Computed values

DFT-r2SCAN run on Ba2BiTaO6 (R-3), Gd substituting for Ba, 1 in 8 finished: net spin moment of the cell = 8 μB, largest spin moment on one atom = 6.967 μB
DFT-r2SCAN run on tetrataenite (NiFe), Mn substituting for Fe, sublattice concentration 1/16 finished: density of states within about 0.4 eV of the Fermi level = 0.619 states/eV per atom, spin polarisation near the Fermi level = -57.48 %, net spin moment of the cell = 57.52 μB, largest spin moment on one atom = 3.491 μB